Computed values

amorphous InGaZnO4 (a-InGaZnO4), O atom (bonded to 2 Ga and 1 Zn; 3.92 Å from the defect) at an O vacancy (charge +2; the missing O was bonded to 2 In and 1 Ga; nearest metals In at 2.3 Å, Ga at 2.9 Å, In at 3.0 Å, Ga at 3.7 Å and Ga at 3.8 Å)
functional: LAK on r²SCAN geometries
remark: such values missed their lab check; a learned potential made the glass
¹⁷O NMR quadrupolar coupling parameter C_Q: 5.21 MHz

amorphous In-Ga-Zn oxide (In:Ga:Zn = 1:1:2), O atom (of a hydroxyl; neighbours Zn at 1.97 Å (which has 4 O), In at 2.13 Å (6 O); H at 0.986 Å; 0.99 Å from the defect) at interstitial H (charge +1; as a hydroxyl; nearest metals Zn at 2.6 Å, In at 2.6 Å, In at 2.8 Å, Zn at 2.8 Å and Ga at 3.0 Å), 1 eV broadening, energy scale calibrated to ZnO's measured peak
functional: r²SCAN with a full core hole
remark: such values missed their lab check; a learned potential made the glass
O K-edge absorption onset at a cross section of 0.25 Mb: 532.88 eV
centroid energy of the O K-edge absorption spectrum between 528 and 548 eV: 539.40 eV
X-ray absorption peak energy Ep (O K edge, 1st of 3 peaks): 536.8 eV
energy of the 2nd of 3 peaks in the O K-edge XANES: 538.8 eV
E_peak (O K-edge absorption, peak 3 of 3): 546.5 eV

SiH2Me2 adsorbed on hydroxylated α-Al2O3(0001), with 15.3 bridging OH per nm², molecular adsorbate, areal density 0.73 nm⁻²
functional: r²SCAN+rVV10
sum of the net atomic Bader charges over the adsorbate: 0.01 e
vacuum energy level shift on adsorption: 0.14 eV

hydroxylated monoclinic HfO2(-111), with 2.3 terminal OH and 2.3 bridging OH per nm², band of the symmetric Mo-O stretch of O bonded to Hf and Mo (mixed with the skeletal bend at Hf bonded to seven O; one mode per cell) at the reacting site after the step O-H* + MoO2Cl2 → O-MoO2Cl* + HCl, 1.3 nm² cell
functional: DFT (PBEsol)
remark: such values missed their lab check in r2SCAN+rVV10; the product may have lower forms
harmonic normal-mode frequency: 863 cm-1

adsorbed SiF4 on unpassivated Si(100) with a p(2×2) buckled-dimer reconstruction, molecular adsorbate, areal density 0.85 nm⁻²
functional: RPBE-D3//r²SCAN+rVV10
remark: the same calculation in r2SCAN+rVV10 missed its lab check; at best metastable, as a reacted form is lower in r2SCAN+rVV10
adsorption energy, negative when adsorption is favourable: -0.25 eV

aqueous cleavage of the Si-N bond of Si(SiH3)(NH2)2-NHSiH3 (a cluster model of silicon-rich nitride) by HF, associative pathway, 3 additional explicit waters, etchant concentration 1 mol/L
functional: r²SCAN-D4/SMD//B3LYP-D4
remark: this method missed its lab check; the change with temperature is unreliable; probably overstates the barrier, as another protonated group would leave first; ωB97M-V's Si-N barriers are far below those from measured etch rates
base-10 logarithm of the per-bond Eyring rate in s⁻¹ at 80 °C and an etchant concentration of 1 mol L⁻¹: 3.0

polar orthorhombic ZrO2 (space group 29) with a cation-site Ce fraction of 6.25%, (001)-oriented film, ε = 0% (biaxial), one Zr30Ce2O64 special quasirandom structure, monodomain, x1 along the long cell axis, x3 along P referenced to fluorite
functional: DFT-LDA
remark: not checked against measurements
elastic tensor component C44: 84 GPa
elastic tensor component C55: 87 GPa
elastic tensor component C66: 123 GPa

polar orthorhombic (Pca21) HfO2 with La on 3.12% of the cation sites, Gd on 3.12% of the cation sites and compensating vacancies on 1.56% of the O sites, stress-free, one quasi-random Hf30LaGdO63 cell
functional: r²SCAN+rVV10
mean Born dynamical charge of La: 4.24 e
mean Born dynamical charge of Hf: 5.18 e
mean Born dynamical charge of Gd: 4.03 e
mean Born dynamical charge of O: -2.60 e

AlH3Cl* → AlH2Cl* + H* step on the Al-terminated γ-TiAl(110) slab
functional: r²SCAN+rVV10//rev-vdW-DF2
remark: this method puts whole depositions too far uphill; a bond is so stretched that an adsorbate may be little more than its pieces; the slab's lower magnetic state isn't used
ΔE_rxn (species adsorbed separately): -0.31 eV

amorphous In-Ga-Zn oxide (In:Ga:Zn = 2:1:1), Ga atom (bonded to 4 O; 3.97 Å from the defect) at an O vacancy holding one H (charge +1; as H on metal; the missing O was bonded to 2 In, 1 Ga and 1 Zn; nearest metals In at 2.1 Å, Zn at 2.2 Å, In at 2.2 Å, Ga at 2.5 Å and Zn at 3.0 Å)
functional: r2SCAN meta-GGA
remark: not checked against measurements; a learned potential made the glass; without the cell's charged background, about 0.2 eV higher per unit of positive charge; with the core hole its sign may differ
initial-state ΔBE(Ga 1s) vs. the Ga mean in the defect-free film: 0.18 eV
Ga 1s binding energy shift in the initial-state approximation, relative to the same atom without the defect: -0.03 eV

gas-phase dissociation InCl3(OMe2)⁻ → InCl2(OMe2)⁻ + Cl
functional: ωB97M-V//ωB97X-D3(BJ)
remark: not checked against measurements
dissociation energy (T = 0 K): 2.68 eV

the reaction Mo(N(CH3)2)* + H* → Mo* + HN(CH3)2* on Si-terminated hexagonal MoSi2(10-11)
functional: rev-vdW-DF2
remark: this method missed its lab check; the saddle is only one stage's, and another may be higher; DFT didn't follow the whole path
barrier height from the separately adsorbed reactants: 1.70 eV

gas-phase electron-impact dissociative ionization Ni(CO)3(NH3) + e⁻ → NH3⁺ + Ni(CO)3 + 2e⁻
functional: B2GP-PLYP-D3(BJ)//ωB97X-D3(BJ)
remark: not checked against measurements
0 K thermochemical threshold energy: 11.09 eV

RuAl(110) (clean surface), Cl atom (in Cl2Sn; bonded to Sn) of reacted SnCl4 (split into Cl2Sn (on Ru) and 2 × Cl (on Al and Ru)), surface coverage 1.00 nm⁻²
functional: RPBE ΔSCF on r²SCAN+rVV10 geometries
remark: not checked against measurements; other products may be lower; a charge-transfer final state, so the main line may lie higher
Cl 2p3/2 XPS chemical shift referenced to Cl bonded to Sn in the free SnCl4 molecule after addition of the adsorbate-free surface's work function: -3.53 eV

β-Si3N4(0001) with 6.0 NH2/nm² and 6.0 NH/nm², band of the antisymmetric N-H stretch of hydrogen-bonded NH2 bonded to Si (one mode per cell) at the reacting site after the step N-H* + MoF6 → N-MoF5* + HF, lateral cell size 1.5 nm²
functional: r²SCAN+rVV10
remark: the product may have lower forms
average length of the bonds undergoing the stretching vibration: 1.013 angstrom
Cartesian interatomic force constant along the bond: 41.4 eV/Å²
hydrogen-to-nitrogen distance in the hydrogen bond: 2.18 angstrom

gaseous BiBr2⁻, triplet, anion of: bismuth dibromide
functional: ωB97X-D3(BJ)
ω_1 (harmonic, 4 modes in ascending order): 28 cm-1
ω_2 (harmonic, 4 modes in ascending order): 32 cm-1
ω_3 (harmonic, 4 modes in ascending order): 143 cm-1
ω_4 (harmonic, 4 modes in ascending order): 153 cm-1

pristine copper (111) substrate, C atom (bonded to 2 H, C and S) of intact adsorbed EtSH, surface coverage 1.14 nm⁻²
functional: r²SCAN ΔSCF on r²SCAN+rVV10 geometries
remark: not checked against measurements
core-level C 1s binding-energy shift (relative to C bonded to 2 H, C and S in gaseous EtSH, after adding the adsorbate-free surface's work function): -1.24 eV
initial-state part of the C 1s shift (relative to C bonded to 2 H, C and S in gaseous EtSH, after adding the adsorbate-free surface's work function): 1.29 eV
final-state (screening) part of the C 1s shift (relative to C bonded to 2 H, C and S in gaseous EtSH, after adding the adsorbate-free surface's work function): -2.53 eV

W(110) whose terrace holds 0.9 Cl atoms per nm², etch step *WO2 + *Cl → WO2Cl(g) (the W is an adatom, and takes Cl from the terrace), lateral cell area of 1.13 nm²
functional: rev-vdW-DF2//r²SCAN+rVV10
remark: not checked against measurements; a higher saddle may lie on the way
Ea: 0.94 eV
backward barrier from the adsorbed product state: 0.25 eV

ZrB2 [P6/mmm], AlB2-type structure, in shear on (10-10) along [0001], other stresses relaxed
functional: r2SCAN meta-GGA
linear-elastic shear modulus: 257 GPa

half-displacement state of (0001)-plane slip along 1/3[1-100] in random hcp Ru0.833Ir0.167, segregation not included
functional: PBEsol on r²SCAN geometries
remark: not checked against measurements
γ_GSF: 995 mJ/m²

a-In–Ga–Zn–O with cation ratio In:Ga:Zn = 5:1:3, In atom (bonded to 5 O; 2.52 Å from the defect) at interstitial H (charge -1; as a hydroxyl; nearest metals Zn at 2.4 Å, Zn at 2.5 Å, In at 2.5 Å, In at 2.9 Å and In at 3.3 Å)
functional: LAK on r²SCAN geometries
remark: such values missed their lab check, which had only other elements; a learned potential made the glass; it may ionize in a larger cell; metals trap two of the electrons, and in HSE06 such forms are almost never as stable as charge +1; includes a lasting rearrangement of the glass
¹¹⁵In C_Q: 258 MHz

N,N'-dimethyl-2,4-pentanediimine (enamine) adsorbed on α-cristobalite SiO2(101) with 4.9 single silanols per nm², molecular adsorbate, areal density 0.61 nm⁻²
functional: r²SCAN+rVV10
remark: at best metastable, as a reacted form is lower in r2SCAN+rVV10
minimum H-bond length, surface O-H···N (H···acceptor distance): 1.59 angstrom
largest N-H bond length change, adsorbed minus free molecule: -0.020 angstrom
largest C-N bond length change, adsorbed minus free molecule: 0.011 angstrom
largest change in d(C–C) from the free to the adsorbed molecule: 0.010 angstrom

AlN(10-10), with one OH on each top Al and one H on each top N, after adsorbing 6.5 HCl per nm², lateral cell area of 0.93 nm²
functional: HSE06//r²SCAN+rVV10
remark: a rebuilt layer, which a real surface needn't reach; the starting surface has a lower form
ΔV_vac relative to the unmodified surface, referenced to the bulk-like potential in the slab interior: 0.75 eV

clean (0001) surface of ruthenium, reaction [C2H5O]* + Ru(tmm)(CO)3 → [C2H5O]Ru(tmm)(CO)2* + CO (Ru(tmm)(CO)3 = tricarbonyl(trimethylenemethane)ruthenium) at a full inhibitor layer of ethanol (bound by EtOH → C2H5O* + ½ H2; 5.7 per nm²), less one molecule per cell,, lateral cell area: 1.57 nm²
functional: optB88-vdW//r²SCAN+rVV10
remark: not checked against measurements; the top may be a constrained point on the way into the layer
apparent activation energy relative to the separated reactants: -0.08 eV

Al(NH3) + Cl⁺ + 2e⁻ channel in the electron ionization of gas-phase AlCl(NH3)
functional: r²SCAN-D4//ωB97X-D3(BJ)
remark: not checked against measurements; a structure keeps a stray imaginary mode
0 K thermochemical threshold energy: 18.12 eV

[Mn(H2O)6]³⁺(aq), octahedral, S = 2
functional: ωB97M-V/SMD//B3LYP-D4 with no outer waters
orbital energy of the HOMO: -11.719 eV
E_LUMO (possibly a diffuse state): -2.936 eV
continuum solvation free energy ΔG_solv: -1987.3 kJ mol⁻¹
magnitude of the dipole moment with the center of mass as origin: 3.14 D

the reaction CH2CHCH2O* → CHCHCH2O* + H* on Co(0001)
functional: rev-vdW-DF2
dTS(C-H), breaking bond: 1.69 angstrom
magnitude of the imaginary frequency at the transition state in the rigid-slab approximation: 763 cm-1
q_Bader(ads) at the TS: -1.04 e
ZPE(TS) − ZPE(reactant state): -0.16 eV

4H-SiC (P63mc) with Al on 2.78% of the C sites (1.3×10²¹ cm⁻³), periodic array of neutral dopants, site beside 4 Si (quasi-cubic), at the undoped r2SCAN lattice, site symmetry 3m, no spin-orbit coupling
functional: HSE06 on r²SCAN geometries
remark: not checked against measurements; another form is close in energy, and other methods may prefer it
calculated energy gap change due to doping, between the band edges of host character: 0.248 eV

reaction of [MoO3(OH)]⁻ with C2H6O2 in water to give [MoO3(C2H5O2)]⁻ and H2O, ligand, in any protonation state: ethylene glycol
functional: LC-ωPBE-D3(BJ)/SMD//B3LYP-D4 with no outer waters
remark: not checked against measurements, and ωB97M-V/SMD's mean absolute error on binding constants is 8.1 log units
decimal logarithm of the equilibrium constant K at 25 °C: -1.6

tetragonal (P42/nmc) ZrO2 with Ce on 25% of the cation sites, stress-free, one quasi-random Zr24Ce8O64 cell
functional: DFT (PBEsol)
pseudocubic short-axis length: 5.155 angstrom
intermediate axis length of the pseudocubic unit cell: 5.161 angstrom
longest pseudocubic lattice constant: 5.232 angstrom

corundum-type Ga2O3, H substituting for O
functional: DD-RSH-CAM + a hydrogenic model with r²SCAN's band mass
remark: the host's gap may be too wide; this method missed its lab check
transition level ε(+/0) measured from the VBM: 5.89 eV
donor ionization energy (+/0): 0.02 eV
experiment: Ga2O3 (β, C2/m): defect level below the conduction band = 20 meV (for H, donor)

scission of Rh(CH2CHCH2)* into Rh(CH2CCH2)* and H* on Si-terminated MnP-type RhSi(011) (cell axes ordered b < a < c)
functional: r²SCAN+rVV10//rev-vdW-DF2
remark: this method puts whole depositions too far uphill
ΔE_rxn (species adsorbed separately): 0.66 eV